Calculated properties

BaMg2Bi2 (P-3m1) by PBEsol -> incompressibility 35 GPa
LaPtSb (F-43m), on the lattice of HoPtSb by PBEsol -> lowest zone-center optical phonon frequency (negative if imaginary) 125.9 cm^-1
Sb2Se2Te (R-3m) by LDA (VWN) (remark: doubtful: the gap is so narrow that the bands may be crossed or inverted) -> calculated direct gap Eg,dir 0.066 eV
CuNiGe2O6 (C2/c) by PBE+U -> cell volume per atom 12.3 Å³/atom
AlB2N3 (Amm2) by HSE06@PBE -> calculated band-gap energy 3.92 eV
MgMnO2 (Cm) by PBE -> cell volume per atom 12.6 Å³/atom
GeBi2STe3, two-dimensional (2D) nanosheet by LAK (remark: doubtful) -> electron affinity χ 4.61 eV
Al2PN (P-4m2) by RPBE -> cell volume per atom 15.3 Å³/atom
Bi2RuAlO6 (R-3) by MACE-MPA-0 (machine-learned potential) -> lowest zone-center optical phonon frequency (negative if imaginary) 87.11 cm^-1
MgNbMo2 (P2/m) by vdW-DF-cx -> calculated band-gap energy 0.00 eV
LaScP (I4/mmm) by PET-OMAD-S (machine-learned potential) -> ΔHf -1.06 eV atom⁻¹
Sr2PdO3 (Immm), +2% uniaxial strain along [001], other dimensions held by PBEsol (remark: without LO-TO splitting) -> highest phonon wavenumber at q = 0 (without LO–TO splitting) 646 cm^-1
VMo3Ge4Si4 (Imm2) by PBE -> calculated band-gap energy 0.00 eV
Ho4Ni2InGe4 (C2/m) by PBE -> ΔHf -0.78 eV atom⁻¹
SrAu2 (P6/mmm), (0001) in-plane biaxial strain of -1.5% by PET-OMAD-S (machine-learned potential) (remark: without LO-TO splitting) -> highest phonon wavenumber at q = 0 (without LO–TO splitting) 144 cm^-1
rock-salt magnesium sulfide (Fm-3m) by MACE-MPA-0 (machine-learned potential) -> speed of sound (longitudinal, polycrystalline) 7.292 km/s, transverse sound velocity vt of the polycrystalline aggregate 4.321 km/s, Debye temperature ΘD from the average sound velocity 546.4 K